## the gas-phase dissociation IrO2Cl2 → IrOCl2 + O
PBE0-D3(BJ)//ωB97X-D3(BJ) results
remark: not checked against measurements
BDE at 0 K: 3.10 eV

## gas-phase dissociation TiCpH3 → TiH3 + Cp
CCSD(T)//ωB97X-D3(BJ) results
remark: not checked against measurements; some of this molecule's thresholds have a large triples correction
BDE at 0 K: 4.27 eV

## removal of PF3 from gaseous Pt(CO)2(PF3) to leave Pt(CO)2
ωB97M-V//ωB97X-D3(BJ) results
remark: not checked against measurements
BDE at 0 K: 1.05 eV

## gas-phase dissociation TeH(SiMe3) → TeH + SiMe3
r2SCAN-D4//ωB97X-D3(BJ) results
remark: not checked against measurements
BDE at 0 K: 2.78 eV

## the gas-phase dissociation InH(OtBu) → In(OtBu) + H
B2GP-PLYP-D3(BJ)//ωB97X-D3(BJ) results
remark: not checked against measurements
BDE at 0 K: 0.74 eV

## the gas-phase dissociation GeCl2(NEtMe) → GeCl2 + NEtMe
ωB97M-V//ωB97X-D3(BJ) results
remark: not checked against measurements
BDE at 0 K: 1.12 eV

## dissociation of OsOF2 into OsF2 and O in the gas phase
r2SCAN-D4//ωB97X-D3(BJ) results
remark: not checked against measurements
BDE at 0 K: 5.88 eV

## dissociation of HfFCl3 into HfFCl2 and Cl in the gas phase
ωB97M-V//ωB97X-D3(BJ) results
remark: not checked against measurements
BDE at 0 K: 5.26 eV

## dissociation of MnO2 into MnO and O in the gas phase
ωB97M-V//ωB97X-D3(BJ) results
remark: not checked against measurements; unsure, as CCSD(T) disagrees
BDE at 0 K: 3.87 eV

## gas-phase dissociation GaMe3(PH3) → GaMe3 + PH3
B2GP-PLYP-D3(BJ)//ωB97X-D3(BJ) results
remark: not checked against measurements
BDE at 0 K: 0.35 eV

## dissociation of IrCl3 into IrCl2 and Cl in the gas phase
r2SCAN-D4//ωB97X-D3(BJ) results
remark: not checked against measurements
BDE at 0 K: 2.73 eV

## removal of OH from gaseous SiH3(OH) to leave SiH3
PBE0-D3(BJ)//ωB97X-D3(BJ) results
remark: not checked against measurements
BDE at 0 K: 5.01 eV

## removal of NH2 from gaseous ZrCl2(NH2) to leave ZrCl2
PBE0-D3(BJ)//ωB97X-D3(BJ) results
remark: not checked against measurements
BDE at 0 K: 4.45 eV

## dissociation of WO2Br into WOBr and O in the gas phase
B2GP-PLYP-D3(BJ)//ωB97X-D3(BJ) results
remark: not checked against measurements
BDE at 0 K: 7.31 eV

## gas-phase dissociation SbH2Me → SbHMe + H
r2SCAN-D4//ωB97X-D3(BJ) results
remark: not checked against measurements
BDE at 0 K: 2.72 eV

## removal of NH2 from gaseous Y(NH2)3 to leave Y(NH2)2
PBE0-D3(BJ)//ωB97X-D3(BJ) results
remark: not checked against measurements
BDE at 0 K: 4.02 eV

## the gas-phase dissociation CF3CH2OH → CF3CHOH + H, parent molecule: 2,2,2-trifluoroethanol
B2GP-PLYP-D3(BJ)//ωB97X-D3(BJ) results
remark: not checked against measurements
BDE at 0 K: 3.99 eV

## the gas-phase dissociation ZnMe(dmp) → ZnMe + dmp, dmp: 3-dimethylaminopropyl
ωB97M-V//ωB97X-D3(BJ) results
remark: not checked against measurements
BDE at 0 K: 3.34 eV

## the gas-phase dissociation CHI3 → CI3 + H
CCSD(T)//ωB97X-D3(BJ) results
remark: not checked against measurements
BDE at 0 K: 3.85 eV

## gas-phase dissociation B(SMe)3 → B(SMe)2 + SMe
ωB97M-V//ωB97X-D3(BJ) results
remark: not checked against measurements
BDE at 0 K: 4.27 eV

## gas-phase dissociation GeH2(NHMe2) → GeH(NHMe2) + H
CCSD(T)//ωB97X-D3(BJ) results
remark: not checked against measurements
BDE at 0 K: 3.06 eV

## the gas-phase dissociation BMe2(SiCl3) → BMe(SiCl3) + CH3
r2SCAN-D4//ωB97X-D3(BJ) results
remark: not checked against measurements
BDE at 0 K: 4.03 eV

## dissociation of CH2(SiCl3)2 into SiCl3CHSiCl3 and H in the gas phase, parent molecule: bis(trichlorosilyl)methane
PBE0-D3(BJ)//ωB97X-D3(BJ) results
remark: not checked against measurements
BDE at 0 K: 4.13 eV

## the gas-phase dissociation SiHF2 → SiF2 + H
ωB97M-V//ωB97X-D3(BJ) results
remark: not checked against measurements
BDE at 0 K: 1.56 eV